formula, symmetry, case, theory, result, expt.
Co2AsTe2, -, "atomically thin sheet, 2L, parallel orientation, Te eclipsing Te", DFT-LDA, D(E) averaged from about 0.2 eV below to about 0.2 eV above E_F 0.605 states/eV per atom; interlayer binding energy of the bilayer 0.138 J/m², -
LaCuHgAu, Amm2, 1 + 1 superlattice, DFT (PBEsol), ΔH_f -0.4 eV atom⁻¹, -
WNbS4, P-6m2, -, GFN1-xTB (tight binding), average volume per atom 17 Å³ per atom, -
Cr3Ge, #194, -, AM05, calculated energy gap 0.0 eV, "Cr3Ge (A15, Pm-3n): band gap = 0 eV (a metal, no gap)"
RhIr2Co2, #83, "(1,1) superlattice", WC, total magnetic moment per atom 0.6 μB per atom, -
Ni4BC, #164, "(2,2) superlattice", r2SCAN meta-GGA, ΔH_f 0.1 eV atom⁻¹, -
ordered Ta0.5Nb0.5Zn2Tl, #123, "(1,1) superlattice", vdW-DF-cx, calculated energy gap 0.0 eV, -
ordered PtIn0.5Ga0.5Si, #11, "(2,2) superlattice", SevenNet-l3i5 (machine-learned potential), ΔH_f -0.5 eV atom⁻¹, -